Simulation summary

RPBE run on NiSi2 (space group Fm-3m), P on Si's site near Si on Ni's site (remark: not checked against measurements; the real crystal may never be dilute in its defects) finished: ΔEf relative to substitutional P on the Ni sublattice = -0.13 eV
DFT-HSE06 run on alpha-quartz SiO2 (space group P3_221, trigonal), potassium at an interstitial site complexed with a substitutional gallium impurity at the silicon site, charge +1, spin 1/2, about C1 symmetry, nucleus: O with 1 Si at 1.62 Å, 1 Ga at 1.81 Å and 1 K at 2.77 Å, 2.47 Å from the atom with the most spin (remark: HSE06, which gave the structure, may spread the hole too far; the sign means little, as η is near 1) finished: ¹⁷O quadrupolar coupling constant CQ = 4.56 MHz, η = 0.95
LAK + Landauer transport run on P at the Co site of the Σ9 (221) symmetric tilt grain boundary about [1-10] in fluorite CoSi2, solute coverage of 2.36 nm⁻² (remark: the same calculation in r2SCAN missed its lab check on pure metals' clean boundaries; the solute hardly binds there; the solute's site lies off the boundary plane; may not be converged) finished: solute contribution to the specific grain boundary resistance = 0.020 fΩ m², areal resistance = 2.08 fΩ m², ⟨R⟩, average electron reflection probability = 62.6 %, ballistic Landauer conductance per unit area = 0.3015 ×10¹⁵ S/m²
r2SCAN on HSE06 geometries run on hexagonal La2O3, substitutional copper impurity at the lanthanum site, charge -1, spin 1/2, about Cs symmetry, nucleus: Cu with 4 O at 1.93 to 2.12 Å and 2 La at 3.20 Å, part of the defect and with the most spin (remark: transition-metal guests' couplings missed their lab check; much of the isotropic part may be the PAW potential's error; the orbital term is left out, and may be large) finished: Fermi contact contribution to the ⁶³Cu hyperfine coupling = -279 MHz
DFT-HSE06 run on an O vacancy near the interface of orthorhombic HfO2(100) on amorphous SiO2, 5.9 Å into the amorphous SiO2 from interface 2, at a site bonded to 2 Si (remark: one site in one model; shallow levels aren't counted) finished: stable charge state with the Fermi level at the VBM of orthorhombic HfO2 = 2 e, stable charge state with the Fermi level at the CBM of orthorhombic HfO2 = 0.00 e
r2SCAN on r2SCAN+rVV10 geometries run on pristine Si0.5Ge0.5(100) with buckled dimers in a p(2×2) arrangement, surface Ge atom (bonded to 2 Si and Ge, and to Zr of the adsorbate; 0.2 Å below the adsorbate-free surface's top heavy atom; one of 2 alike) beside intact adsorbed ZrCl4, coverage 0.82 × 10¹⁴ cm⁻² (remark: one random arrangement of the alloy) finished: Ge Bader charge (ground state) = -0.28 e, Bader atomic charge q(Ge) in the core-hole final state, hole charge counted = -0.67 e
DD-PBE0 on HSE06 geometries run on MgO, substitutional titanium impurity at the magnesium site complexed with a substitutional fluorine impurity at the oxygen site, charge 0, spin 3/2, about Cs symmetry, nucleus: Mg with 5 O at 2.03 to 2.13 Å, 2.93 Å from the atom with the most spin, mean of 2 alike finished: ²⁵Mg NQCC = 4.93 MHz, spin-up minus spin-down electron count in the atom's Voronoi cell = 0.090 electrons
DFT-HSE06 run on baddeleyite (ZrO2), substitutional osmium impurity at the zirconium site, charge -1, spin 1/2, about C1 symmetry, nucleus: Zr with 7 O at 2.06 to 2.26 Å, 3.19 Å from the atom with the most spin (remark: not checked against measurements) finished: quadrupolar coupling constant of ⁹¹Zr = -20.2 MHz, η = 0.14
HISS + transition-state theory with a kT/h prefactor run on vacant oxygen site near the boundary between amorphous SiO2 and the (-201) face of β-phase Ga2O3, 5.1 Å into the amorphous SiO2 from interface 1, total charge 0, reaction: Si-Si + H2O → Si-OH + H-Si (remark: one path at one site in one model; an end point may not be fully relaxed; not checked against measurements) finished: decadic logarithm of the forward rate constant in 1/s, corrected for zero-point energy, at 125 °C = -3.9, decadic logarithm of the forward rate constant in 1/s, corrected for zero-point energy, at 400 °C = 3.2, common logarithm of the zero-point-corrected back-reaction rate in s⁻¹ at 125 °C = -22.6, common logarithm of the zero-point-corrected back-reaction rate in s⁻¹ at 400 °C = -7.8
BEEF-vdW on rev-vdW-DF2 geometries run on bare (001) face of tetragonal W2N adopting the β-Mo2N structure, ordered monolayer of the thiol C4H10S (R-SH → RS* + ½ H2, R = butyl), molecules packed at 5.46 per nm², 1 to a cell (remark: not checked against measurements) finished: substrate workfunction (WF) before SAM deposition = 4.18 eV
ωB97X-D3(BJ) run on intermediate of the gas-phase ligand exchange Hf(N(CH3)2)4 + Al(CH3)2Cl → Hf(N(CH3)2)3Cl + Al(N(CH3)2)(CH3)2, on the singlet surface, new bonds made with the old ones still present finished: entropy change from the isolated reactants at 298 K and 1 bar = -219.7 J/(mol K), Hirshfeld fragment charge (first reactant) = 0.14 e
LC-ωPBE-D3(BJ)/SMD//B3LYP-D4 with no outer waters run on the aqueous conversion of [WO2(C2HO4)(C2O4)(H2O)]⁻ (distorted octahedral, singlet, ligand bound by 3 carboxyl O, protonated at carboxyl O) to [WO(C2O4)2(OH)]⁻ (octahedral, singlet, ligand bound by 4 carboxyl O), balanced by liquid water; ligand, in any protonation state: oxalate (remark: not checked against measurements) finished: standard Gibbs energy change (ΔG°, 25 °C) = -4.9 kJ/mol
ωB97M-V/SMD//B3LYP-D4 run on Ge–Si bond oxidation by aqueous H2O2/HF in the Ge(SiH3)3-SiH3 cluster model of SiGe, +3 explicit H2O, [preassociated etchant] = 1 M, stepwise oxidation (remark: this method missed its lab check; ωB97M-V's barriers for Ge and SiGe are far above those from measured etch rates) finished: largest free energy barrier at 25 °C measured from the reactants or any preceding minimum = 118.5 kJ/mol, log10 of the pseudo-first-order Eyring rate constant per bond in s⁻¹ at 25 °C and 1 mol/L preassociated etchant = -8.0
DD-PBE0 on HSE06 geometries run on monoclinic Ga2O3, substitutional magnesium impurity at the gallium site complexed with a substitutional indium impurity at the gallium site, charge +1, spin 1, on the Ga site with 6 O at a mean 2.00 Å and the Ga site with 6 O at a mean 2.00 Å, about C1 symmetry, nucleus: Ga with 6 O at 1.93 to 2.10 Å, 4.93 Å from the atom with the most spin (remark: the isotropic part lacks core polarization) finished: Fermi contact term for ⁶⁹Ga = -20.0 MHz, b(⁶⁹Ga) (axial hf term, A∥ = a + 2b) = 0.21 MHz
r2SCAN-D4//ωB97X-D3(BJ) run on the gas-phase addition OsO4 + GeH4 → OsO2(GeH3O)(OH) (remark: not checked against measurements) finished: activation enthalpy at 298 K relative to the separated reactants on the singlet surface = 51.0 kJ/mol
G0W0 from r2SCAN + r2SCAN+rVV10 relaxation energies run on B1 PbSe, arsenic at an interstitial site (remark: a lower state may be missing; spin-orbit coupling matters here, and is left out; not converged with the cell's size; not checked against measurements) finished: E(1−/1+) - E_VBM = 0.50 eV